Calculated properties

| Crystal | Space group | System | Method | Remark | Result |
|---|---|---|---|---|---|
| 4H-SiC(0001̄) slab whose top C atoms each carry one H, after adsorbing 1.0 HF per nm² | - | cell area 0.98 nm² | r2SCAN+rVV10 | a rebuilt layer, which a real surface needn't reach; on the hexagonally stacked one of this polytype's two terraces; this method missed its lab check on level shifts | E_v of the slab's upper half relative to E_vac -4.63 eV; local LUMO energy in the slab's upper half (vacuum level as zero) -1.70 eV |
| amorphous indium zinc oxide with an atomic In:Zn ratio of 1:1 | - | In atom (with a share of the trapped electrons; neighbours O at 2.14, 2.15 and 2.20 Å; nearest metal Zn at 2.71 Å; 1.45 Å from the defect) at an O vacancy (charge 0; the missing O was bonded to 1 In and 3 Zn; nearest metals In at 1.5 Å, Zn at 1.9 Å, Zn at 2.2 Å, Zn at 2.9 Å and Zn at 3.3 Å) | r²SCAN | such values missed their lab check, which had only other elements; a learned potential made the glass | C_Q(¹¹⁵In) -278 MHz; quadrupolar asymmetry parameter η_Q 0.80 |
| amorphous mixed oxide of indium, gallium and zinc in the atomic proportions 1:1:4 | - | Ga atom (bonded to 4 O; 3.04 Å from the defect) at an O vacancy holding one H (charge +1; as H on metal; the missing O was bonded to 2 In and 2 Zn; nearest metals In at 1.9 Å, Zn at 2.0 Å, Zn at 2.2 Å, In at 3.0 Å and Ga at 3.0 Å) | LAK on r2SCAN geometries | such values missed their lab check; a learned potential made the glass | C_Q(⁷¹Ga) 16.3 MHz |
| bare monoclinic ZrO2(-111) | - | surface Zr atom (bonded to 6 O, and to O of the adsorbate; 1.4 Å below the adsorbate-free surface's top heavy atom; one of 2 alike) beside reacted EtCOOH (split into C3H5O2 (on Zr) and H (on O)), coverage 0.75 per nm² | HSE06 ΔSCF on r2SCAN+rVV10 geometries | its lab check passed, but had no case like this; its calibration, in a metal, may not carry over; other products may be lower; less sure for a transition metal in a compound | Zr 3d5/2 core-level binding energy (CLBE, from the surface's pre-adsorption vacuum level, aligned to one measured peak) 186.75 eV |
| amorphous indium zinc oxide with an atomic In:Zn ratio of 1:3 | - | O atom (bonded to 2 In and 2 Zn at 1.89 to 2.43 Å), undefected host, quenched structure no. 7 | HSE06 on r2SCAN geometries | such values missed their lab check; a learned potential made the glass | C_Q(¹⁷O) 3.70 MHz |
| Si2 Ti1 | Fddd | silicon-site potassium | PBEsol on r2SCAN geometries | not checked against measurements | solution energy of K relative to bulk K and bulk Si 5.69 eV |
| the aqueous cleavage of the Hf-O bond of Hf(OH)3-OHf(OH)3 (a cluster model of HfO2) by water | - | 4 further explicit waters, in pure water, hydrolysis | PBE0-D3(BJ)/SMD//B3LYP-D4 | this method missed its lab check; the change with temperature is unreliable; the metal has fewer neighbors than in many solids, so may react far more easily than its film; the metal may hold too few waters; ωB97M-V's barriers on metals are below measured ones; forms with a further bridge, which can be much lower, were left out | decadic logarithm of the Eyring–Polanyi rate per bond in s⁻¹ at 80 °C in neat water 3.9; decadic logarithm of the Eyring–Polanyi rate per bond in s⁻¹ at 160 °C in neat water 5.5 |
| Mg1 Se8 Zn7 | F4̄3m | selenium-site carbon, ordered alloy, 16e site, 3 Zn + 1 Mg neighbours at a mean 2.47 Å | r²SCAN | - | distance between C and its nearest neighbor Zn in the -2 charge state 1.94 Å; C off-site displacement, q = -2 0.09 Å |